crystal  functional  remark  per-path rate constant for adatom exchange with a surface atom at 25 °C [s⁻¹]  per-path rate constant for adatom exchange with a surface atom at 100 °C [s⁻¹]  per-path rate constant for adatom exchange with a surface atom at 250 °C [s⁻¹]  per-path rate constant for adatom exchange with a surface atom at 400 °C [s⁻¹]
isolated Mo adatom on Cu(111) with 25% Ti in the top layer  transition-state theory on r2SCAN+rVV10  not checked against measurements; the added element's arrangement is assumed; the prefactor is assumed, and may be tenfold off  26  4900  1.9e+06  5.4e+07